Computed values

compound  space group  functional  remark  result
NaCO2Cl  C2/m  r²SCAN  -  electron effective mass m* 0.59 m₀
TaNb3V  C2/m  r²SCAN  -  cell volume per atom 17.4 Å^3/atom
ZnNi4La  Cmmm  r²SCAN  -  Zn quadrupolar coupling magnitude 19.8 MHz; maximum zinc nuclear quadrupole resonance (NQR) frequency 5.26 MHz
Zn2Co3Hf2  C2/m  r²SCAN  -  N(EF) 0.24 per eV per atom
C18H24I2  P-1  r2SCAN+rVV10  -  energy above hull (E_hull) 66 meV atom⁻¹; E_coh 4.60 eV per atom; density ρ 2.19 g/cc; formation energy per atom including spin-orbit coupling -0.109 eV per atom
K2Zn(SeO4)2·6H2O  P21/c  r²SCAN  -  formation energy per atom -1.18 eV per atom
Y2Zn2Se  R-3m  r²SCAN  -  reflectance at 450 nm 34 %; reflectance at 550 nm 38 %; reflectance at 633 nm 49 %; reflectance at 650 nm 51 %
Dy2Mo2O7  I41/a  r2SCAN+U  -  spin splitting between the valence band edges 1.97 eV; opposite-spin conduction band edge above the CBM 1.26 eV
BiMg  C2/m  r2SCAN+rVV10  -  interband ε2 at 0.5 eV 12; interband ε2 at 0.75 eV 8.7; interband ε2 at 1 eV 5.7; interband ε2 at 1.25 eV 5.8; interband ε2 at 1.5 eV 11; interband ε2 at 2 eV 6.8
C14H26Cl4Hg2N2O4P2S2  P-1  r2SCAN+rVV10  -  energy above hull (E_hull) 142 meV atom⁻¹; E_coh 4.15 eV per atom; density ρ 2.48 g/cc; formation energy per atom including spin-orbit coupling -0.404 eV per atom
TiBaF5  C2/c  r2SCAN+U  -  Vzz(Ba) -2.43 ×10²¹ V/m²; electric field gradient asymmetry η at the barium nucleus 0.20; Ba quadrupolar coupling magnitude 13.9 MHz; maximum barium nuclear quadrupole resonance (NQR) frequency 6.98 MHz; Vzz(Ti) -3.56 ×10²¹ V/m²; electric field gradient asymmetry η at the titanium nucleus 0.33
DyLiFr2I6  Fm-3m  r2SCAN+rVV10  -  E(VB) − E(VB−1) 0.00 eV
BaGeIrO6  P312  r²SCAN  -  hole eff. mass (ab plane) 6.7 m₀; effective hole mass along the crystallographic c axis 23 m₀
ZnAgCuRh  F-43m  r²SCAN  -  plasma energy ħω_p 5.64 eV; RMS Fermi velocity 8.43 ×10⁵ m/s; product of electrical resistivity ρ and carrier mean free path λ 13.4 ×10⁻¹⁶ Ω m²
AlSr2GeP  P2_1/m  HSE06  -  theoretical lowest direct bandgap 1.14 eV; theoretical fundamental gap including spin–orbit effects 0.67 eV
C7H14BiNO2S2  P2_1  r2SCAN+rVV10  -  stiffness coefficient c44 7.1 GPa; stiffness coefficient c55 8.6 GPa; stiffness coefficient c66 5.3 GPa; stiffness coefficient c15 1.2 GPa; stiffness coefficient c25 -1.4 GPa; stiffness coefficient c35 6.3 GPa
rhombohedral EuOF  -  r²SCAN  -  formation energy per atom -3.63 eV per atom
Au5LaCa4  P4/mmm  r²SCAN  metallic, and in good metals electrons carry most of the heat  Pugh ratio (K/G) 2.61; compressional wave velocity 3.12 km s⁻¹; transverse speed of sound 1.57 km s⁻¹; mean acoustic wave velocity 1.76 km s⁻¹; Debye temperature TD 181 K; theoretical minimum κL 0.42 W/(m·K)
Nb2CoCaN4  Cmcm  r²SCAN  -  Vzz(Ca) 2.66 ×10²¹ V/m²; electric field gradient asymmetry η at the calcium nucleus 0.19; Ca quadrupolar coupling magnitude 2.62 MHz; maximum calcium nuclear quadrupole resonance (NQR) frequency 0.560 MHz; Vzz(Co) 4.36 ×10²¹ V/m²; electric field gradient asymmetry η at the cobalt nucleus 0.32
Ag3GeF9  C2/c  r²SCAN  -  Vzz(Ge) -4.04 ×10²¹ V/m²; electric field gradient asymmetry η at the germanium nucleus 0.36; Ge quadrupolar coupling magnitude 19.1 MHz; maximum germanium nuclear quadrupole resonance (NQR) frequency 3.16 MHz
CoFeSb6  C2/m  r²SCAN  -  average Fe Bader charge 0.05 e; average Co Bader charge -0.23 e; average Sb Bader charge 0.03 e
Sc4N2Se3  C2/m  r²SCAN  -  formation energy per atom -1.99 eV per atom
ZnPtNiMn  I-4m2  r²SCAN  -  interband ε2 at 3 eV 12; interband ε2 at 5 eV 7.0
La2Au5Al3  Ibam  r²SCAN  -  formation energy per atom -0.77 eV per atom